Calculated properties

tetragonal Fe2As in P4/nmm, (100) surface, 5.5 Å film
functional: GGA-PBE
density of states within about 0.2 eV of the Fermi level: 0.753 states/eV per atom
spin polarisation near the Fermi level: -14.43 %
largest spin moment on one atom: 2.539 μB

Ti3IrSi4 in Pmc21, neutral Ti vacancy (site 3 of 3), 32-atom cell
functional: GGA-PBE
density of states within about 0.4 eV of the Fermi level: 0.567 states/eV per atom